HSE gives a defect pair of substitutional La on the Al site and substitutional Si on the Al site in sapphire (aluminum(III) oxide) (remark: some electrons of La_Al–Si_Al(-3) may be the host's own) a metastable (2-/3-) charge transition level above the VBM of 7.37 eV and a metastable (2-/3-) charge transition level below the CBM of 0.74 eV.
HSE predicts that C on O's site next to Ga on Zr's site in monoclinic ZrO2 in P21/c (remark: the host may rearrange around C_O–Ga_Zr(+5); C_O–Ga_Zr(+5) may not be converged) has a metastable (5+/4+) charge transition level above the VBM of 3.18 eV and a metastable (5+/4+) charge transition level below the CBM of 2.03 eV.
HSE predicts that a defect pair of substitutional Sc on the Hf site and substitutional Sn on the Hf site in monoclinic hafnium(IV) oxide in P2<sub>1</sub>/c has a metastable (2-/3-) charge transition level above the VBM of 4.45 eV and a metastable (2-/3-) charge transition level below the CBM of 1.24 eV.
r²SCAN predicts that a defect pair of substitutional Be on the Ga site and substitutional N on the O site in β-gallium sesquioxide (remark: Be_Ga–N_O(+1) is lower with its parts further apart) has a metastable (+/0) charge transition level above the VBM of 1.19 eV.
PBE0 gives Mg on Hf's site next to W on Hf's site in HfZrO4 in Pc (an ordered alloy) (remark: some electrons of Mg_Hf–W_Hf(-5) may be the host's own; Mg_Hf–W_Hf(-5) may not be converged) a metastable (4-/5-) charge transition level above the VBM of 5.64 eV.
r²SCAN gives a Si vacancy in hafnon (hafnium(IV) silicate) (remark: v_Si(-4) may not be converged; v_Si can rearrange into a lower defect) a metastable (3-/4-) charge transition level above the VBM of 2.11 eV.
HSE predicts that a defect pair of a La vacancy and an O vacancy in hexagonal lanthanum sesquioxide (remark: the host may rearrange around v_La–v_O(0)) has a metastable (0/-) charge transition level above the VBM of 0.77 eV and a metastable (0/-) charge transition level below the CBM of 4.54 eV.